First-principles data

Formula; Space group; Theory; Remark; ΔHf [eV/atom]; observed
CuNb2O6; P-1; hybrid DFT (HSE06); not the ground state; -2.29; -
CuGe₃As₄; Pmn2₁, no. 31; hybrid DFT (HSE06); doubtful: it includes the strain energy of another functional's geometry; 0.00; -
Sc₄HfN₄; I4/m, no. 87; DFT (r2SCAN); -; -1.94; -
MgPbSnSe3; P3m1; hybrid DFT (HSE06); -; -0.76; -
Ca₄Mn₅CuNi₂As₈; Fmm2, no. 42; PET-OMat-S (machine-learned potential); -; -0.48; -
Cr₂Co₅NiS₈; I4̄m2, no. 119; PET-OMat-S (machine-learned potential); -; -0.52; -
MgTiN₂; R3̄m, no. 166; r2SCAN+D3(BJ); -; -1.64; -
ordered Hf₀.₅Zr₀.₅Se₀.₂₅S₀.₇₅Te; Cm, no. 8; SevenNet-0 (machine-learned potential); doubtful: it includes the strain energy of another functional's geometry; -1.13; -
Sb₂SSeTe; P2₁/m, no. 11; PET-OMat-S (machine-learned potential); doubtful: it includes the strain energy of another functional's geometry; -0.19; -
Mg₃N₂; P6₃/mmc, no. 194; DFT (r2SCAN); -; -0.85; Mg3N2 (Ia-3): formation enthalpy -460.66 kJ/mol, or -0.95488 eV/atom (298 K)
K₂CuNbSe₄; Fddd, no. 70; BEEF-vdW; doubtful: it includes the strain energy of another functional's geometry; -0.97; -
SrCa2Au; P4mm; DFT-PBEsol; -; -0.38; -
VB; Pnma, no. 62; hybrid DFT (HSE06); doubtful: it includes the strain energy of another functional's geometry; -0.99; VB (Cmcm): formation enthalpy -33.1 kcal/mol (298 K)
FrNa₂P; Pmmn, no. 59; DFT-PBEsol; -; -0.26; -
Hf4Zr2TiN7; R3m; PET-OMat-S (machine-learned potential); -; -1.81; -
Pt₇Pd₂; P3̄1m, no. 162; DFT-PBEsol; -; -0.02; -